Simulation summary

formula	space group	system	functional	electron work function [eV]
LaC8	P6/mmm	(10-11) facet, 9.5 Å thick film	MGGAC	1.72